DFT results

Formula	Space group	System	Functional	Remark	Result	measured
SrSc2PbO6	P4/mmm, tetragonal	-	WC	-	DOS near EF (about ±0.2 eV) 0.970 states/eV per atom	-
SnGe10Si	Pm, monoclinic	-	PET-OMAD-S (machine-learned potential)	-	cell volume per atom 23.4 Å3/atom	-
Al2SeS	-	sheet, +3% biaxial strain in its plane	RPBE	-	EA 3.87 eV	-
TaNbC2	P-6, hexagonal	-	PET-OMat-S (machine-learned potential)	without LO-TO splitting	highest optical phonon frequency at Γ 740 cm-1	-
In2NAs	P3m1, trigonal	+0.5% (0001) biaxial strain	DFT-PBEsol	-	cell volume per atom 21.4 Å3/atom	-
InAl5N6	P3m1, trigonal	-	GW (G₀W₀@PBE)	-	calculated energy gap 2.71 eV	-
tetragonal germanium dioxide	-	-0.5% (001) biaxial strain	rigid-ion Morse (force field)	-	energy relative to the unstrained structure 0.748 meV per atom; mean biaxial stress (tension positive) -2.579 GPa	-
InPb	Pm-3m, cubic	-	DFT-PBEsol	-	DOS near EF (about ±0.2 eV) 0.485 states/eV per atom; mean Fermi velocity ⟨vF⟩ 13.25 10⁵ m/s; elastic stiffness constant C11 41.75 GPa; elastic stiffness constant C12 49.18 GPa; elastic stiffness constant C44 15.16 GPa	-
Sn2SiGeO8	Immm	+2% biaxial strain in the (001) plane	DFT-PBE	-	calculated minimum direct energy gap 0.622 eV	-
HfNbAlC	P-6m2	P-6m2 order with 0% unlike pairs	DFT-PBE	-	formation energy -0.64 eV atom⁻¹	-
Y2GaVO7	Cm, monoclinic	ε = -2.25% along [010], all other strain components zero	SevenNet-l3i5 (machine-learned potential)	-	energy relative to the unstrained structure 3.482 meV per atom; axial stress under uniaxial loading (tensile positive) -3.295 GPa	-
monoclinic KO3Cl	-	-	DFT-PBEsol	-	static dielectric constant ε0 5.1	static permittivity = 5.1 (298 K, at 2 MHz)
gallium(III) sulfide (Ga2S3)	R-3c, rhombohedral	in the unit cell of In2S3	DFT-PBE	-	lowest Γ-point phonon frequency excluding acoustic modes (imaginary reported as negative) -85.42 cm-1	-
HfW	R-3m, rhombohedral	-	DFT-PBEsol	-	cell volume per atom 18.2 Å3/atom	-
Bi3Te2S	P-3m1	-2.4% biaxial strain in the (0001) plane	PBE+D3(BJ)	-	energy relative to the unstrained structure 8.284 meV per atom; mean biaxial stress (tension positive) -1.811 GPa	-
cubic MnTi2O4	-	+1% strain applied along the [001] axis	DFT-PBEsol	-	mass density 4.693 g/cc; mean NN distance 1.994 angstrom; minimum first-shell coordination distance d_min of Mn 1.977 angstrom; d_max from Mn to its first coordination shell 1.977 angstrom; average transverse strain -0.410 %	unstrained MnTi2O4 (spinel, Fd-3m): density = 4.48 g/cm³ (X-ray density)